Relaxed structures from a DFT study of interstitial Pd at the perfect 60° dislocation in Si (Fd-3m)

They can include metastable forms and reference structures, such as a clean host or a free molecule. Learned potentials proposed many of the starting structures, and made any amorphous part.

The defect in the dipole's cell (PdSi576), relaxed in r2SCAN:
577
Lattice="18.2425 -18.9558 -1.0481 21.6862 18.9558 0.6063 0 0 15.3992" pbc="T T T"
Si 23.812 -0.401 -0.184
Si 25.955 0.446 -0.191
Si 17.613 -2.761 -0.062
Pd 29.985 -1.283 -0.149
Si 19.831 -16.2 0.008
Si 22.115 -15.401 0.021
Si 20.039 -6.72 0.05
Si 22.248 -5.924 0.048
Si 15.466 -3.599 0.006
Si 22.076 -3.559 -0.035
Si 24.276 -2.741 -0.018
Si 15.524 -15.403 0.064
Si 15.653 -13.061 0.134
Si 22.275 -13.032 0.07
Si 24.548 -12.267 0.111
Si 17.854 -12.239 0.087
Si 17.891 -9.884 0.106
Si 24.588 -9.873 0.107
Si 20.099 -9.082 0.081
Si 13.494 -6.839 0.144
Si 26.828 -6.637 0.119
Si 15.633 -5.952 0.086
Si 28.823 -3.304 0.116
Si 11.296 -3.182 0.141
Si 13.535 -9.157 0.174
Si 26.842 -9.065 0.166
Si 29.08 -5.734 0.176
Si 11.336 -9.891 0.342
Si 10.892 -0.934 0.33
Si 31.875 -2.55 0.361
Si 9.126 -6.146 0.481
Si 38.813 -0.424 0.511
Si 32.399 -0.247 0.48
Si 34.63 0.474 0.508
Si 6.913 -6.79 0.603
Si 9.143 -3.86 0.587
Si 35.002 2.788 0.731
Si 4.997 -2.748 0.754
Si 30.794 3.823 0.907
Si 33.02 6.758 0.88
Si 5.442 -0.412 0.967
Si 7.715 0.312 1.036
Si 1.16 0.412 0.972
Si 30.805 6.112 1.005
Si 8.403 2.623 1.132
Si 28.597 9.859 1.14
Si 29.079 0.8 1.176
Si 28.656 3.079 1.315
Si 10.841 3.296 1.341
Si 10.841 5.752 1.295
Si 26.44 6.803 1.335
Si 13.086 9.072 1.313
Si 26.4 9.124 1.306
Si 24.307 13.063 1.348
Si 17.674 5.915 1.432
Si 24.293 5.933 1.395
Si 13.093 6.644 1.359
Si 19.886 6.71 1.43
Si 19.837 9.073 1.4
Si 15.345 9.867 1.374
Si 22.049 9.876 1.375
Si 22.1 12.235 1.394
Si 15.397 12.261 1.373
Si 17.673 13.022 1.412
Si 24.466 15.415 1.417
Si 15.617 2.729 1.494
Si 22.301 2.748 1.541
Si 17.825 3.549 1.514
Si 24.452 3.582 1.475
Si 17.854 15.39 1.463
Si 20.137 16.189 1.475
Si 13.969 -0.456 1.675
Si 20.525 -0.412 1.726
Si 16.106 0.391 1.662
Si 22.702 0.406 1.733
Si 27.145 -0.305 1.777
Si 18.769 -15.399 1.947
Si 18.738 -3.568 1.88
Si 14.368 -2.808 1.926
Si 20.917 -2.76 1.87
Si 16.536 -16.234 1.972
Si 18.932 -13.038 2.003
Si 21.169 -12.239 1.997
Si 21.213 -9.872 2.006
Si 16.793 -9.097 2.037
Si 23.448 -9.084 2.023
Si 16.73 -6.744 2.012
Si 23.402 -6.706 1.985
Si 18.913 -5.927 1.967
Si 25.631 -5.887 2.025
Si 12.36 -3.912 2.045
Si 25.451 -3.51 1.971
Si 27.659 -2.63 2.037
Si 14.581 -12.259 2.069
Si 14.61 -9.924 2.096
Si 27.972 -9.91 2.109
Si 30.223 -6.596 2.13
Si 12.431 -6.194 2.122
Si 32.524 -5.877 2.247
Si 10.234 -9.17 2.305
Si 32.705 -3.496 2.333
Si 31.231 0.716 2.286
Si 10.227 -6.869 2.366
Si 35.033 -2.759 2.363
Si 35.534 -0.423 2.444
Si 8.125 -2.953 2.546
Si 37.798 0.382 2.461
Si 5.866 -5.968 2.551
Si 5.941 -3.641 2.647
Si 33.973 3.623 2.677
Si 10.846 -0.901 2.774
Si 31.768 2.947 2.78
Si 34.061 5.95 2.778
Si 2.202 -0.399 2.898
Si 4.488 0.405 2.936
Si 8.569 -0.67 2.957
Si 4.959 2.744 2.994
Si 29.715 6.818 2.978
Si 29.696 9.121 3.036
Si 7.303 3.469 3.059
Si 7.421 5.861 3.092
Si 27.556 6.015 3.231
Si 9.709 6.608 3.196
Si 11.96 9.921 3.216
Si 25.311 9.927 3.224
Si 12.146 2.629 3.321
Si 27.655 3.681 3.346
Si 14.283 5.884 3.304
Si 16.519 6.695 3.344
Si 23.188 6.726 3.318
Si 16.482 9.075 3.309
Si 23.137 9.08 3.293
Si 18.722 9.861 3.325
Si 18.778 12.229 3.335
Si 25.347 12.254 3.258
Si 21.02 13.028 3.33
Si 25.549 2.796 3.42
Si 14.392 3.5 3.383
Si 21.169 3.559 3.446
Si 21.004 5.917 3.362
Si 21.204 15.389 3.39
Si 23.446 16.218 3.371
Si 12.684 0.308 3.502
Si 18.986 2.75 3.461
Si 17.212 -0.421 3.63
Si 19.374 0.403 3.623
Si 23.898 -0.391 3.687
Si 26.062 0.49 3.695
Si 22.065 -3.556 3.827
Si 17.621 -2.765 3.796
Si 19.833 -16.196 3.862
Si 15.477 -15.43 3.903
Si 22.113 -15.393 3.872
Si 22.274 -13.027 3.92
Si 17.842 -12.252 3.936
Si 20.095 -9.086 3.93
Si 20.038 -6.722 3.898
Si 15.634 -5.956 3.942
Si 22.248 -5.923 3.898
Si 15.477 -3.601 3.852
Si 11.218 -3.002 3.853
Si 24.265 -2.741 3.858
Si 15.633 -13.077 3.974
Si 24.546 -12.263 3.959
Si 17.885 -9.892 3.955
Si 24.589 -9.871 3.956
Si 26.844 -9.07 4.015
Si 13.508 -6.874 4.05
Si 26.828 -6.646 3.969
Si 29.08 -5.757 4.031
Si 29.057 -3.312 3.968
Si 13.541 -9.184 4.055
Si 11.336 -9.906 4.199
Si 31.503 -2.633 4.19
Si 32.088 -0.305 4.223
Si 9.135 -6.102 4.318
Si 34.427 0.413 4.329
Si 6.923 -6.763 4.444
Si 9.135 -3.802 4.409
Si 38.829 -0.429 4.372
Si 5.022 -2.75 4.621
Si 34.935 2.737 4.567
Si 33.016 6.743 4.74
Si 1.152 0.418 4.82
Si 30.804 3.787 4.78
Si 5.544 -0.424 4.858
Si 30.801 6.084 4.868
Si 7.886 0.29 4.974
Si 8.436 2.628 4.993
Si 28.6 9.883 4.984
Si 10.847 5.756 5.149
Si 26.43 6.837 5.121
Si 26.398 9.151 5.122
Si 10.857 3.304 5.199
Si 24.294 5.941 5.239
Si 13.096 6.646 5.208
Si 13.086 9.073 5.162
Si 15.346 9.864 5.226
Si 22.049 9.876 5.226
Si 22.102 12.236 5.246
Si 15.395 12.255 5.226
Si 24.313 13.059 5.209
Si 15.605 2.73 5.341
Si 28.719 2.97 5.315
Si 24.441 3.589 5.33
Si 17.67 5.912 5.283
Si 19.884 6.708 5.283
Si 19.836 9.072 5.251
Si 17.672 13.019 5.263
Si 17.868 15.384 5.324
Si 24.482 15.414 5.281
Si 20.144 16.185 5.33
Si 22.293 2.755 5.385
Si 17.82 3.544 5.364
Si 13.835 -0.5 5.496
Si 15.999 0.381 5.496
Si 20.534 -0.412 5.56
Si 22.696 0.412 5.553
Si 18.737 -3.572 5.738
Si 20.913 -2.76 5.728
Si 27.237 -0.319 5.678
Si 16.515 -16.233 5.813
Si 18.757 -15.402 5.795
Si 21.166 -12.24 5.848
Si 23.407 -6.703 5.836
Si 18.919 -5.93 5.819
Si 12.285 -3.741 5.808
Si 25.523 -3.506 5.794
Si 14.367 -2.81 5.762
Si 18.927 -13.042 5.852
Si 14.594 -12.278 5.924
Si 21.213 -9.872 5.856
Si 16.796 -9.097 5.888
Si 23.451 -9.083 5.873
Si 16.738 -6.743 5.863
Si 12.383 -6.066 5.938
Si 25.641 -5.887 5.875
Si 27.776 -2.638 5.855
Si 14.626 -9.952 5.956
Si 27.972 -9.91 5.96
Si 30.225 -6.605 5.983
Si 10.237 -9.148 6.147
Si 32.517 -5.866 6.089
Si 32.637 -3.476 6.124
Si 10.218 -6.845 6.206
Si 34.993 -2.754 6.187
Si 35.478 -0.419 6.25
Si 31.376 0.652 6.23
Si 37.766 0.385 6.287
Si 5.885 -5.964 6.407
Si 8.19 -2.953 6.418
Si 29.094 0.872 6.403
Si 5.989 -3.634 6.51
Si 34.003 3.622 6.537
Si 31.816 2.934 6.641
Si 34.074 5.948 6.632
Si 2.185 -0.397 6.73
Si 4.451 0.417 6.747
Si 4.959 2.749 6.836
Si 29.706 6.846 6.819
Si 8.774 -0.728 6.914
Si 7.304 3.483 6.9
Si 7.42 5.87 6.938
Si 29.699 9.145 6.878
Si 9.708 6.612 7.045
Si 27.573 3.881 7.124
Si 27.502 6.164 7.055
Si 23.143 9.082 7.143
Si 11.961 9.915 7.069
Si 25.33 9.9 7.081
Si 25.367 12.238 7.111
Si 12.149 2.598 7.18
Si 14.388 3.49 7.236
Si 14.279 5.876 7.157
Si 21.011 5.916 7.212
Si 16.515 6.69 7.195
Si 23.196 6.731 7.167
Si 16.479 9.07 7.159
Si 18.719 9.858 7.175
Si 18.774 12.225 7.186
Si 21.015 13.024 7.181
Si 21.2 15.383 7.242
Si 23.434 16.221 7.216
Si 18.986 2.751 7.31
Si 25.555 2.792 7.253
Si 21.171 3.557 7.298
Si 17.205 -0.416 7.444
Si 12.748 0.283 7.426
Si 23.811 -0.4 7.516
Si 19.379 0.403 7.452
Si 25.953 0.442 7.506
Si 17.602 -2.76 7.638
Si 19.83 -16.201 7.708
Si 22.114 -15.401 7.721
Si 20.04 -6.722 7.75
Si 22.25 -5.924 7.748
Si 15.459 -3.598 7.706
Si 22.09 -3.559 7.664
Si 24.3 -2.737 7.684
Si 15.487 -15.433 7.765
Si 15.637 -13.083 7.834
Si 22.276 -13.032 7.77
Si 17.842 -12.251 7.788
Si 24.549 -12.267 7.811
Si 17.886 -9.891 7.806
Si 24.591 -9.872 7.807
Si 20.096 -9.085 7.781
Si 13.493 -6.836 7.844
Si 26.837 -6.642 7.821
Si 15.632 -5.951 7.786
Si 29.086 -3.298 7.84
Si 11.296 -3.181 7.841
Si 13.536 -9.154 7.874
Si 26.847 -9.068 7.866
Si 29.091 -5.751 7.885
Si 11.338 -9.884 8.042
Si 10.893 -0.933 8.03
Si 31.539 -2.633 8.055
Si 32.236 -0.326 8.149
Si 9.126 -6.144 8.181
Si 38.811 -0.426 8.209
Si 34.513 0.396 8.215
Si 6.913 -6.789 8.304
Si 9.143 -3.859 8.287
Si 34.954 2.732 8.428
Si 5.004 -2.75 8.453
Si 30.796 3.838 8.599
Si 33.024 6.766 8.58
Si 5.447 -0.413 8.666
Si 7.718 0.311 8.736
Si 1.16 0.411 8.671
Si 30.809 6.123 8.702
Si 8.405 2.622 8.832
Si 28.597 9.861 8.842
Si 29.045 0.904 8.851
Si 28.64 3.154 9.028
Si 10.842 3.295 9.041
Si 10.841 5.75 8.995
Si 26.437 6.81 9.032
Si 13.085 9.068 9.014
Si 26.398 9.129 9.006
Si 24.31 13.059 9.046
Si 17.674 5.914 9.132
Si 24.291 5.937 9.092
Si 13.093 6.642 9.059
Si 19.886 6.709 9.13
Si 19.838 9.072 9.099
Si 15.343 9.867 9.073
Si 22.05 9.874 9.074
Si 22.102 12.232 9.092
Si 15.39 12.262 9.072
Si 17.667 13.022 9.111
Si 24.476 15.411 9.114
Si 15.616 2.73 9.194
Si 22.299 2.75 9.237
Si 17.824 3.55 9.214
Si 24.449 3.586 9.169
Si 17.837 15.39 9.16
Si 20.128 16.187 9.173
Si 13.968 -0.455 9.375
Si 20.519 -0.411 9.421
Si 16.105 0.392 9.363
Si 22.694 0.408 9.426
Si 27.173 -0.292 9.454
Si 18.764 -15.399 9.644
Si 18.732 -3.569 9.573
Si 25.528 -3.494 9.641
Si 14.365 -2.807 9.627
Si 20.91 -2.76 9.557
Si 16.528 -16.238 9.668
Si 18.931 -13.039 9.701
Si 21.169 -12.237 9.696
Si 21.216 -9.869 9.705
Si 16.79 -9.1 9.736
Si 23.453 -9.078 9.722
Si 16.728 -6.747 9.711
Si 23.411 -6.698 9.684
Si 18.91 -5.929 9.665
Si 25.645 -5.879 9.721
Si 12.357 -3.911 9.746
Si 27.775 -2.605 9.703
Si 14.575 -12.265 9.767
Si 14.607 -9.929 9.795
Si 27.972 -9.914 9.81
Si 30.226 -6.611 9.835
Si 12.431 -6.193 9.822
Si 32.519 -5.875 9.946
Si 10.233 -9.167 10.005
Si 32.639 -3.488 9.992
Si 34.997 -2.761 10.047
Si 31.172 0.704 9.969
Si 10.226 -6.867 10.066
Si 35.519 -0.432 10.131
Si 8.127 -2.953 10.247
Si 37.787 0.38 10.151
Si 5.867 -5.968 10.252
Si 5.943 -3.641 10.348
Si 33.959 3.611 10.37
Si 10.846 -0.901 10.476
Si 31.756 2.928 10.462
Si 34.055 5.941 10.475
Si 2.208 -0.401 10.593
Si 4.492 0.405 10.633
Si 8.57 -0.67 10.658
Si 4.961 2.743 10.692
Si 29.715 6.817 10.679
Si 29.697 9.121 10.738
Si 7.305 3.468 10.758
Si 7.422 5.86 10.792
Si 27.548 6.04 10.939
Si 9.709 6.606 10.896
Si 11.961 9.911 10.92
Si 25.311 9.926 10.927
Si 12.147 2.629 11.022
Si 14.283 5.884 11.005
Si 16.519 6.695 11.043
Si 23.189 6.726 11.018
Si 16.483 9.074 11.006
Si 23.137 9.079 10.994
Si 18.723 9.859 11.023
Si 18.779 12.227 11.03
Si 25.348 12.253 10.959
Si 21.022 13.026 11.027
Si 25.544 2.802 11.111
Si 14.392 3.5 11.084
Si 21.169 3.559 11.145
Si 27.639 3.714 11.056
Si 21.004 5.917 11.062
Si 21.214 15.386 11.077
Si 23.453 16.216 11.064
Si 12.684 0.309 11.203
Si 18.985 2.75 11.16
Si 17.212 -0.421 11.329
Si 19.374 0.403 11.321
Si 23.894 -0.387 11.37
Si 26.057 0.495 11.367
Si 22.065 -3.557 11.498
Si 17.621 -2.766 11.492
Si 24.265 -2.738 11.51
Si 19.835 -16.196 11.555
Si 15.473 -15.431 11.601
Si 22.114 -15.392 11.568
Si 22.275 -13.027 11.618
Si 17.841 -12.253 11.634
Si 20.095 -9.086 11.628
Si 20.038 -6.722 11.594
Si 15.633 -5.958 11.641
Si 22.248 -5.923 11.593
Si 15.477 -3.602 11.55
Si 11.218 -3.002 11.556
Si 15.631 -13.078 11.672
Si 24.547 -12.262 11.657
Si 17.884 -9.892 11.653
Si 24.59 -9.87 11.655
Si 26.845 -9.069 11.715
Si 13.507 -6.877 11.749
Si 26.83 -6.644 11.669
Si 29.082 -5.753 11.729
Si 29.059 -3.306 11.695
Si 13.539 -9.187 11.753
Si 11.333 -9.91 11.897
Si 31.512 -2.635 11.91
Si 32.088 -0.307 11.902
Si 9.135 -6.101 12.019
Si 34.428 0.41 12.018
Si 6.923 -6.764 12.145
Si 9.135 -3.802 12.112
Si 38.835 -0.43 12.056
Si 5.022 -2.75 12.321
Si 34.931 2.735 12.26
Si 33.012 6.737 12.437
Si 1.156 0.418 12.511
Si 30.809 3.766 12.475
Si 5.544 -0.424 12.557
Si 30.799 6.069 12.567
Si 7.886 0.29 12.675
Si 8.437 2.629 12.693
Si 28.6 9.883 12.686
Si 10.847 5.756 12.85
Si 26.428 6.842 12.835
Si 26.396 9.155 12.829
Si 10.857 3.304 12.9
Si 24.293 5.941 12.939
Si 13.096 6.646 12.911
Si 13.087 9.073 12.866
Si 15.347 9.864 12.923
Si 22.05 9.876 12.926
Si 22.102 12.236 12.945
Si 15.4 12.255 12.92
Si 24.313 13.059 12.909
Si 15.606 2.729 13.042
Si 28.715 2.982 13.011
Si 24.441 3.588 13.028
Si 17.671 5.911 12.983
Si 19.884 6.707 12.983
Si 19.837 9.072 12.951
Si 17.677 13.017 12.958
Si 17.882 15.381 12.99
Si 24.482 15.414 12.979
Si 20.153 16.184 13.009
Si 22.293 2.754 13.083
Si 17.821 3.543 13.064
Si 13.837 -0.501 13.197
Si 16.002 0.379 13.197
Si 22.701 0.411 13.249
Si 20.537 -0.412 13.256
Si 27.2 -0.317 13.349
Si 18.743 -3.572 13.431
Si 20.921 -2.76 13.414
Si 16.524 -16.23 13.506
Si 18.764 -15.401 13.49
Si 18.929 -13.041 13.55
Si 21.167 -12.241 13.546
Si 23.398 -6.71 13.533
Si 18.92 -5.93 13.517
Si 12.287 -3.743 13.508
Si 25.442 -3.517 13.457
Si 14.37 -2.811 13.463
Si 27.655 -2.651 13.51
Si 14.592 -12.28 13.622
Si 21.21 -9.874 13.555
Si 16.795 -9.098 13.586
Si 23.446 -9.087 13.571
Si 16.738 -6.743 13.561
Si 12.383 -6.068 13.638
Si 25.627 -5.892 13.568
Si 14.624 -9.954 13.654
Si 27.973 -9.904 13.661
Si 30.231 -6.589 13.682
Si 10.237 -9.152 13.846
Si 32.533 -5.866 13.788
Si 32.735 -3.482 13.79
Si 10.218 -6.848 13.906
Si 35.056 -2.756 13.865
Si 35.508 -0.413 13.931
Si 31.403 0.629 13.923
Si 37.786 0.386 13.976
Si 5.883 -5.963 14.107
Si 8.187 -2.952 14.12
Si 29.082 0.851 14.06
Si 5.986 -3.632 14.212
Si 34.001 3.615 14.235
Si 31.81 2.924 14.349
Si 34.069 5.943 14.329
Si 2.181 -0.395 14.426
Si 4.448 0.417 14.445
Si 4.958 2.75 14.534
Si 29.708 6.837 14.518
Si 8.771 -0.728 14.615
Si 7.304 3.484 14.599
Si 7.42 5.872 14.637
Si 29.699 9.138 14.577
Si 9.709 6.616 14.745
Si 27.577 3.86 14.837
Si 27.507 6.149 14.76
Si 23.142 9.082 14.844
Si 11.963 9.926 14.771
Si 25.328 9.903 14.786
Si 25.365 12.241 14.814
Si 12.15 2.597 14.88
Si 14.389 3.489 14.937
Si 14.28 5.876 14.857
Si 21.011 5.915 14.913
Si 16.515 6.691 14.895
Si 23.197 6.729 14.869
Si 16.48 9.071 14.858
Si 18.719 9.858 14.874
Si 18.776 12.226 14.884
Si 21.015 13.025 14.879
Si 21.196 15.385 14.935
Si 23.43 16.222 14.912
Si 18.989 2.749 15.01
Si 25.55 2.79 14.954
Si 21.173 3.555 14.999
Si 17.21 -0.418 15.145
Si 12.748 0.282 15.125
Si 19.385 0.401 15.152
